{"compound": "Hf3NbC4", "space_group": "Cmmm", "method": "r²SCAN", "mean Bader basin volume (Hf) [Å³]": 10.9, "mean Bader basin volume (Nb) [Å³]": 11.2, "mean Bader basin volume (C) [Å³]": 13.3}
{"compound": "PaVO4F", "space_group": "C2/m", "method": "r²SCAN", "nearest neighbours (V–O) [Å]": 1.70, "nearest neighbours (Pa–O) [Å]": 2.17, "nearest neighbours (Pa–F) [Å]": 2.27}
{"compound": "Er2Mn3Si5", "space_group": "P4/mnc", "method": "r²SCAN", "nearest neighbours (Mn–Si) [Å]": 2.37, "nearest neighbours (Er–Si) [Å]": 2.76}
{"compound": "Sc2AuZn2", "space_group": "I4mm", "method": "r²SCAN", "elastic constant (C11) [GPa]": 129, "elastic constant (C12) [GPa]": 84.6, "elastic constant (C13) [GPa]": 75.5, "elastic constant (C33) [GPa]": 139, "elastic constant (C44) [GPa]": 70.6, "elastic constant (C66) [GPa]": 84.3}